Simulation summary

Bis(ethylbenzene)molybdenum adsorbed on hydroxylated α-cristobalite SiO2(101) (4.9 single silanols/nm²) (slab cell with a surface area of 1.63 nm²) was studied in transition-state theory on r2SCAN+rVV10 (remark: not checked against measurements), where its activation energy of non-dissociative desorption at 250 °C (Arrhenius) equals 0.88 eV, its log₁₀ of the Arrhenius prefactor for desorption of the intact molecule, in s⁻¹, at 250 °C equals 17.9, its common logarithm of k_des in s⁻¹ for the molecularly adsorbed species leaving intact at 150 °C equals 7.4, its common logarithm of k_des in s⁻¹ for the molecularly adsorbed species leaving intact at 250 °C equals 9.5, its common logarithm of k_des in s⁻¹ for the molecularly adsorbed species leaving intact at 350 °C equals 10.8 and its common logarithm of k_des in s⁻¹ for the molecularly adsorbed species leaving intact at 450 °C equals 11.7.
MoO2Cl2 adsorbed on a full inhibitor layer of bis(dimethylamino)dimethylsilane (bound by SiMe2(NMe2)2 + H* → SiC4H12N* + C2H7N; 1.7 per nm²), less one molecule per cell, on amorphous HfO2 with 6.7 OH/nm² (slab cell with a surface area of 1.19 nm²) was studied in transition-state theory on rev-vdW-DF2//r2SCAN+rVV10 (remark: not checked against measurements; one patch of a glass that a learned potential made; with estimated vibrations), where its activation energy of non-dissociative desorption at 400 °C (Arrhenius) equals 1.19 eV, its common logarithm of k_des in s⁻¹ for the molecularly adsorbed species leaving intact at 250 °C equals 6.4, its common logarithm of k_des in s⁻¹ for the molecularly adsorbed species leaving intact at 400 °C equals 9.0 and its common logarithm of k_des in s⁻¹ for the molecularly adsorbed species leaving intact at 550 °C equals 10.6.
Within transition-state theory on rev-vdW-DF2//r2SCAN+rVV10, dimethylbis(methylcyclopentadienyl)hafnium adsorbed on a full inhibitor layer of acetylacetone (enol) (bound by Hacac → C5H7O2* + ½ H2; 2.7 per nm²), less one molecule per cell, on clean (110) facet of W (slab cell with a surface area of 1.48 nm²) (remark: not checked against measurements; with estimated vibrations) is found to have an activation energy of non-dissociative desorption at 250 °C (Arrhenius) of 1.53 eV, a common logarithm of k_des in s⁻¹ for the molecularly adsorbed species leaving intact at 150 °C of 1.9, a common logarithm of k_des in s⁻¹ for the molecularly adsorbed species leaving intact at 250 °C of 5.4 and a common logarithm of k_des in s⁻¹ for the molecularly adsorbed species leaving intact at 350 °C of 7.7.
(dimethylamino)dimethyl(octyl)silane adsorbed on TiN (100), bare (slab cell with a surface area of 1.78 nm²) was studied in transition-state theory on optB88-vdW//r2SCAN+rVV10 (remark: not checked against measurements; crowded by its periodic images), where its activation energy of non-dissociative desorption at 250 °C (Arrhenius) equals 1.85 eV, its common logarithm of k_des in s⁻¹ for the molecularly adsorbed species leaving intact at 150 °C equals -0.5, its common logarithm of k_des in s⁻¹ for the molecularly adsorbed species leaving intact at 250 °C equals 3.7, its common logarithm of k_des in s⁻¹ for the molecularly adsorbed species leaving intact at 350 °C equals 6.6 and its common logarithm of k_des in s⁻¹ for the molecularly adsorbed species leaving intact at 450 °C equals 8.6.
Si(NCO)4 adsorbed on a full inhibitor layer of (dimethylamino)trimethylsilane (bound by SiMe3(NMe2) → SiC5H14N* + ½ H2; 1.9 per nm²), less one molecule per cell, on clean (0001) facet of Ru (slab cell with a surface area of 1.57 nm²) was studied in transition-state theory on optB88-vdW//r2SCAN+rVV10 (remark: not checked against measurements; with estimated vibrations), where its activation energy of non-dissociative desorption at 250 °C (Arrhenius) equals 3.43 eV, its common logarithm of k_des in s⁻¹ for the molecularly adsorbed species leaving intact at 150 °C equals -18.0, its common logarithm of k_des in s⁻¹ for the molecularly adsorbed species leaving intact at 250 °C equals -10.1 and its common logarithm of k_des in s⁻¹ for the molecularly adsorbed species leaving intact at 350 °C equals -4.8.